First-principles data

bilayer of GaSe-type GaInS2 (S-In-Ga-S from the bottom) on GaSe in AbbA BccB stacking, sites lettered from the bottom, anions in capitals, strained to a common lattice by r2SCAN+rVV10 (remark: not checked against measurements) -> vertical distance between the nearest atomic planes of adjacent layers 3.197 Å, potential step (top vacuum minus bottom vacuum) 326.6 mV, interlayer shear frequency ωS in the rigid-layer model 13.5 cm⁻¹, rigid-layer breathing mode frequency 25.9 cm⁻¹, interlayer charge transfer (electrons moved from the lower to the upper layer) 1.60 ×10¹² cm⁻²
amorphous SiO2 slab with 2.1 –OSiMe3/nm² and 2.1 OH/nm² on its surface, surface C atom (bonded to 3 H, and to C of the adsorbate; level with the adsorbate-free surface's top heavy atom) beside reacted CO (turned into C2H3O (with CH3 from the slab, on Si)), coverage 0.69 per nm² by PBEsol ΔSCF on r2SCAN+rVV10 geometries (remark: its lab check passed, but had no case like this; one small patch, and a learned potential made the glass; the surface is metastable, as it has a lower form; other products may be lower) -> binding energy Eb of the carbon 1s level with respect to the vacuum level of the surface without adsorbates (calibrated to one measured line) 289.62 eV
rutile GeO2 [P42/mnm], La on Ge's site by DD-RSH-CAM (remark: a charge may not be stable; this method missed its lab check) -> highest thermodynamically stable charge state 1 e, lowest stable charge state -1 e
polar orthorhombic Hf0.5Zr0.5O2 (space group 29) with cation-site Y at 12.5% and compensating O vacancies on 3.12% of the O sublattice, (001) film at +2% biaxial strain, one quasi-random Hf14Zr14Y4O62 cell, uniform polarization reversal with the polar and spacer layers swapping roles by r2SCAN+rVV10 -> mean anion displacement relative to the cations 0.408 Å, effective charge per anion over the polarisation reversal path -1.90 e